## RbLiH2Br2Cl2 [C2], +1.2% uniaxial strain along [010]
hybrid DFT (HSE06) results
conduction-band effective mass: 0.44 mₑ

## SrZrSb [I4/mmm, no. 139]
DFT (PBEsol) results
V/N: 28.5 Å3/atom

## Sc3In5 [Cmmm]
DFT (LDA) results
remark: doubtful: it includes the strain energy of another functional's geometry
formation energy from the elements: -0.46 eV atom⁻¹

## 87R-silicon carbide [R3m, no. 160], -2.4% isotropic strain within the (11-20) plane
PET-OMat-S+D3(BJ) (machine-learned potential) results
E(ε) − E(0): 21.08 meV per atom
average in-plane normal stress (+ tensile, − compressive): -13.93 GPa

## Pt5Ag3 [Amm2, no. 38], +1% isotropic strain within the (001) plane
DFT (r2SCAN) results
V/N: 16.0 Å3/atom

## Ge2ZrSnO6 [P4/mmm]
DFT (LDA) results
formation energy from the elements: -1.85 eV atom⁻¹

## Al3B2N3As2 [R3m, no. 160]
DFT (PBEsol) results
density of states within about 0.2 eV of the Fermi energy: 0.121 states/eV per atom

## Nb3WSe6 [R3, no. 146]
PET-OMAD-S (machine-learned potential) results
remark: doubtful: it relaxed to a cell whose proportions differ from the given one's by over 8%
C44: 106.2 GPa
isotropic Poisson ratio (VRH): 0.268
longitudinal acoustic velocity (polycrystalline average): 4.998 km s⁻¹
transverse elastic wave velocity in the polycrystal: 2.813 km s⁻¹
Debye temperature derived from elastic moduli: 345.4 K

## C5H4P2O3Se2 [P-1]
GW (G0W0 from r²SCAN) results
theoretical min. direct gap: 3.741 eV

## VMo5ZrN7 [R3m, no. 160]
PBEsol+DMFT results
theoretical electronic band gap: 0.00 eV

## TiZrCN [P4mm]
optB86b-vdW results
density of states within about 0.2 eV of the Fermi energy: 0.263 states/eV per atom

## TlPbIBr2 [Cmc21]
PET-OMat-S (machine-learned potential) results
V/N: 39.0 Å3/atom